Calculated properties

DFT-r2SCAN run on AlMg2NaS4 (I-42m) finished: volumetric mass density = 2.08 g/cm³, cohesive energy = 4.01 eV atom⁻¹
DFT-r2SCAN run on ReZrSi (P4122) finished: volumetric mass density = 10.45 g/cm³, energy relative to competing phases = 208 meV per atom, cohesive energy = 6.59 eV atom⁻¹, D(E_F) = 0.81 per eV per atom